Ti4S2Te5Se, 2D sheet | DFT-PBEsol (remark: doubtful: it includes the strain energy of another functional's geometry) | alloy formation energy referenced to the corresponding Ti2SSe3 and Ti2STe3 sheets -1.412 meV per atom